Simulation summary

Calculations on spinel NiRh2S4 with r2SCAN yield an enthalpy of formation of -0.59 eV/atom.

Calculations on AgB2CuS4 (space group I-4, no. 82) with PBE yield an enthalpy of formation of -0.26 eV/atom.

With r2SCAN, we obtain for NaGaPb2 (space group P2/m) an enthalpy of formation of -0.03 eV/atom.

Calculations on Cu2MgS2 (space group P42/nmc, no. 137) with HSEsol yield an enthalpy of formation of -0.76 eV/atom.

Calculations on As7Li8O40V9 (space group Pm, no. 6) with r²SCAN+U yield an enthalpy of formation of -2.10 eV/atom.

With r2SCAN, we obtain for CF2Na4O3 (space group P1, no. 1) an enthalpy of formation of -2.26 eV/atom.

With r²SCAN+rVV10, we obtain for Bi2Cs2MgSr (space group P21/m, no. 11) an enthalpy of formation of -0.70 eV/atom.

Calculations on BaSn(SO4)2 (space group P1) (no spin) with PBE yield an enthalpy of formation of -1.78 eV/atom.